| Compound | Symmetry | Case | Method | Mean LTC at 600 K (phonon Boltzmann equation, machine-learned force field) [W/mK] | Lattice contribution to the thermal conductivity at 600 K, maximum over all directions (Boltzmann transport, machine-learnt potential) [W/mK] | Smallest eigenvalue of κ_lat (ML potential, phonon BTE, T = 600 K) [W/mK] | Ratio of largest to smallest principal lattice thermal conductivity at 600 K from the phonon Boltzmann equation with a machine-learnt potential | Directionally averaged lattice thermal conductivity κL of the isotopically pure crystal at 600 K from the phonon BTE with an ML potential [W/mK] | Average fractional linewidth Γ/ω at T = 600 K from the phonon BTE with an ML potential [%] |
|---|---|---|---|---|---|---|---|---|---|
| ZrO2 | P4_2/mnm, tetragonal | temperature: 600 | Boltzmann equation in PET-MAD (on a structure that the potential relaxed and DFT didn't) | 8.20 | 10.10 | 7.20 | 1.41 | 8.20 | 5.0 |
| AcTaO4 | I41/a | temperature: 600 | Boltzmann equation in PET-MAD (on a structure that the potential relaxed and DFT didn't) | 1.80 | 1.90 | 1.70 | 1.18 | 1.80 | 4.8 |
| xenotime YPO4 | - | temperature: 600 | Boltzmann equation in PET-MAD, on a structure that the potential relaxed and DFT didn't | 7.88 | 11.59 | 6.02 | 1.92 | 7.89 | 2.2 |